Simulation summary

Crystal	System	Method	Remark	log10 of the site-normalized net reaction rate in s⁻¹ at 150 °C, with competing channels neglected	log10 of the site-normalized net reaction rate in s⁻¹ at 250 °C, with competing channels neglected	log10 of the site-normalized net reaction rate in s⁻¹ at 350 °C, with competing channels neglected
clean Ru(0001)	reaction Ru(EtCp)2 → C14H17Ru* + H* (by C-H scission; Ru(EtCp)2 = bis(ethylcyclopentadienyl)ruthenium) at a full inhibitor layer of 2,2,6,6-tetramethyl-3,5-heptanedione (enol) (bound by Hthd → C11H19O2* + ½ H2; 1.9 per nm²), less one molecule per cell,, 1.57 nm² cell, gas at 10 Pa	transition-state theory on r2SCAN+rVV10	not checked against measurements; assumes that the H is carried off; the inhibitors move aside, over an unknown barrier; with estimated vibrations	3.0	4.1	3.9